With HSE06 on r²SCAN geometries, we obtain for an O atom (bonded to 3 In and 2 Zn; 3.25 Å from the defect) at an O vacancy (charge 0; the missing O was bonded to 4 In; nearest metals In at 1.7 Å, In at 2.2 Å, In at 2.3 Å, In at 2.6 Å and Zn at 3.1 Å) in amorphous ternary oxide containing indium and zinc in a mole ratio of 1 to 1 (remark: such values missed their lab check; a learned potential made the glass; includes a lasting rearrangement of the glass; the sign means little, as η is near 1) an oxygen-17 quadrupolar coupling C_Q of -1.23 MHz. With r²SCAN with semicore states, we obtain for an O atom (bonded to 1 Ga and 2 Zn at 1.84 to 1.96 Å) in amorphous InGaZnO4 of low density (5.53 g/cm³) (defect-free, quenched sample 1) (remark: such values missed their lab check; a learned potential made the glass) an oxygen-17 quadrupolar coupling C_Q of 4.22 MHz.